Calculated properties

glassy InGaZnO₄, Ga atom (with a share of the trapped electrons; neighbours O at 1.87, 1.93, 1.97 and 2.28 Å; nearest metal Ga at 2.51 Å; 1.59 Å from the defect) at an O vacancy (charge 0; the missing O was bonded to 1 In and 2 Ga; nearest metals Ga at 1.6 Å, Ga at 1.8 Å, In at 2.3 Å, Zn at 2.9 Å and Zn at 3.0 Å) / LAK on r²SCAN geometries (remark: such values missed their lab check; a learned potential made the glass) / ⁷¹Ga quadrupole coupling C_Q (eQV_zz/h): -25.4 MHz / electric field gradient asymmetry parameter: 0.57